DFT results

Task: estimate the r²SCAN+rVV10 result for antipolar orthorhombic (Pbca) HfO<sub>2</sub> co-doped with 3.12 cat.% Mg and 6.25 cat.% Ta (stress-free, one quasi-random Hf29Ta2MgO64 cell).
Answer: average AIM (Bader) charge of Ta 3.04 e, average AIM (Bader) charge of Hf 2.73 e, average AIM (Bader) charge of Mg 1.78 e and average AIM (Bader) charge of O -1.36 e